orthorhombic Zr2Zn3Ga3 (Pmmm) by r2SCAN -> formation energy per atom -0.51 eV/atom